Simulation summary

1. uncovered, distorted (100) face of TaN in its cubic phase, surface Ta atom (bonded to 5 N, and to O of the adsorbate; 0.6 Å below the adsorbate-free surface's top heavy atom) beside reacted CO (turned into CNO (with N from the slab, on Ta)), θ = 0.65 nm⁻²: r²SCAN ΔSCF on r²SCAN+rVV10 geometries (remark: its lab check passed, but had no case like this; the thin slab distorts; the surface is metastable, as it has a lower form; includes a rearrangement of the slab; the slab is probably too thin, so it may be 0.4 eV off; other products may be lower) Ta 4f7/2 binding energy shift relative to the substrate peak -0.04 eV, initial-state component of the Ta 4f7/2 binding energy shift with respect to the substrate line -0.15 eV, relaxation contribution to the Ta 4f7/2 chemical shift with respect to the substrate peak 0.11 eV
2. hydroxylated α-cristobalite SiO2(101) (single silanols, 4.9 OH/nm²), Ta atom (in Cl3H3HfO4Ta; bonded to 4 O, and to O of the surface) of the adsorbed product of the step Ta-O-H* + HfCl4 → Ta-O-HfCl3* + HCl (earlier: TaCl5 binds at O-H and loses Cl as HCl, then H2O replaces the grafted group's Cl with OH, releasing HCl (four times)), θ = 0.61 nm⁻²: PBEsol ΔSCF on r²SCAN+rVV10 geometries (remark: not checked against measurements; the product may have lower forms; less sure for a transition metal in a compound) Ta 4f7/2 CLS relative to Ta coordinated to 5 Cl in an isolated TaCl5 molecule -1.19 eV